formula; functional; remark; result
single Ta atom adsorbed on Al(100); transition-state theory on r2SCAN+rVV10; "this method missed its lab check on barriers; a lower site may have been missed; the adatom is metastable, as it's lower once it enters or rearranges the surface; the prefactor is assumed, and may be tenfold off; only a scale, as the barrier is under 3 kT"; Γ_ex per path for adatom exchange with a surface atom at 400 °C 1.1e+12 s⁻¹
a single Si adatom on Pd(100); transition-state theory on RPBE with PBEsol's prefactor; "the same calculation in r2SCAN+rVV10 missed its lab check on barriers; the program warned about an electronic state; the slab's magnetism may be an artefact; the prefactor is assumed, and may be tenfold off"; "Γ_ex per path for adatom exchange with a surface atom at 25 °C 1.2e+06 s⁻¹; Γ_ex per path for adatom exchange with a surface atom at 100 °C 2.8e+07 s⁻¹; Γ_ex per path for adatom exchange with a surface atom at 250 °C 1e+09 s⁻¹; Γ_ex per path for adatom exchange with a surface atom at 400 °C 7.7e+09 s⁻¹"
single Si atom adsorbed on Cu(110); transition-state theory on PBEsol with r2SCAN+rVV10's prefactor; "the same calculation in r2SCAN+rVV10 missed its lab check on barriers; the prefactor is assumed, and may be tenfold off"; "Γ_ex per path for adatom exchange with a surface atom at 25 °C 1.6e+07 s⁻¹; Γ_ex per path for adatom exchange with a surface atom at 100 °C 2e+08 s⁻¹; Γ_ex per path for adatom exchange with a surface atom at 250 °C 3.5e+09 s⁻¹; Γ_ex per path for adatom exchange with a surface atom at 400 °C 1.7e+10 s⁻¹"
a single W adatom on Mo(110) with Mg in a quarter of its top layer; transition-state theory on r2SCAN+rVV10; "not checked against measurements; the added element's arrangement is assumed; the prefactor is assumed, and may be tenfold off"; "Γ_ex per path for adatom exchange with a surface atom at 25 °C 6.5e-25 s⁻¹; Γ_ex per path for adatom exchange with a surface atom at 100 °C 1.8e-17 s⁻¹; Γ_ex per path for adatom exchange with a surface atom at 250 °C 5.2e-09 s⁻¹; Γ_ex per path for adatom exchange with a surface atom at 400 °C 0.00026 s⁻¹"
single Sn atom adsorbed on Pt(100); transition-state theory on r2SCAN+rVV10; "this method missed its lab check on barriers; the prefactor is assumed, and may be tenfold off"; "Γ_ex per path for adatom exchange with a surface atom at 25 °C 1.7 s⁻¹; Γ_ex per path for adatom exchange with a surface atom at 100 °C 470 s⁻¹; Γ_ex per path for adatom exchange with a surface atom at 250 °C 300000 s⁻¹; Γ_ex per path for adatom exchange with a surface atom at 400 °C 1.1e+07 s⁻¹"
single Rh atom adsorbed on Au(100); transition-state theory on RPBE with r2SCAN+rVV10's prefactor; "the same calculation in r2SCAN+rVV10 missed its lab check on barriers; the adatom is metastable, as it's lower once it enters or rearranges the surface; functionals disagree on its spin; the prefactor is assumed, and may be tenfold off"; "Γ_ex per path for adatom exchange with a surface atom at 25 °C 2.4e+09 s⁻¹; Γ_ex per path for adatom exchange with a surface atom at 100 °C 1.1e+10 s⁻¹; Γ_ex per path for adatom exchange with a surface atom at 250 °C 5.6e+10 s⁻¹; Γ_ex per path for adatom exchange with a surface atom at 400 °C 1.4e+11 s⁻¹"